First-principles data

Formula, Symmetry, Method, Calculated energy band gap [eV]
CdInSbTe, R3m, HSE06+D3, 1.00